1. In4HgTe3 (space group Fmmm): DFT (LDA) (remark: doubtful: it includes the strain energy of another functional's geometry) energy relative to the P2/c order 48.27 meV/atom
2. CoNiAlSi2 (space group P21/m): HSE12s (remark: doubtful: it includes the strain energy of another functional's geometry) energy relative to the P2/c order 3.592 meV/atom
3. indium tantalate (InTaO4) (space group Pnc2): DFT-PBEsol energy relative to the P2/c order 29.15 meV/atom
4. gallium tantalate (GaTaO4) (space group P1): HSE12 (remark: doubtful: it includes the strain energy of another functional's geometry) energy relative to the P2/c order 42.34 meV/atom
5. Sn3GeTe4 (space group Fmmm): WC (remark: doubtful: it includes the strain energy of another functional's geometry) energy relative to the P2/c order 5.708 meV/atom
6. CaCuAuSn2 (space group Cm): SevenNet-0 (machine-learned potential) energy relative to the P2/c order 5.406 meV/atom
7. PtMoO4 (space group P-1): MS-PBEl (remark: doubtful: it includes the strain energy of another functional's geometry) energy relative to the P2/c order 0.93 meV/atom
8. zinc tungstate (ZnWO4) (space group C2): mBEEF (remark: doubtful: it includes the strain energy of another functional's geometry) energy relative to the P2/c order 139.4 meV/atom